Simulation summary

With HISS+SOC, we obtain for In2Te (indium telluride) (R-3m) (at 6 GPa) a theoretical electronic band gap of 0.00 eV.
Calculations on CaMn2O8 (calcium manganese oxide) (P-3m1) with rVV10 yield a theoretical electronic band gap of 1.52 eV.
With DD-RSH-CAM, we obtain for ScGa2AlN4 (Amm2) a theoretical electronic band gap of 3.99 eV.
With HISS, we obtain for HfZr3Ag2 intermetallic (P4mm) a theoretical electronic band gap of 0.00 eV.